spodumene (LiAlSi2O6): calculated and measured properties

Formation energy: calculated: DFT (PBE) -2.758 eV/atom; revPBE+D3 -2.752 eV/atom; rVV10 -2.917 eV/atom; B3LYP -3.038 eV/atom; vdW-DF3-opt2 -2.956 eV/atom; MS2 -2.852 eV/atom; DFT (PBEsol) -2.855 eV/atom; optB88-vdW -3.005 eV/atom; DFT (LDA) -3.139 eV/atom; revPBE -2.602 eV/atom; DFT (r2SCAN) -3.029 eV/atom; r2SCAN+D4 -3.071 eV/atom; hybrid DFT (HSE06) -2.901 eV/atom; PBE0 -2.911 eV/atom | experiment: -3047 kJ/mol, or -3.1576 eV/atom (formation enthalpy, α-spodumene, 298 K)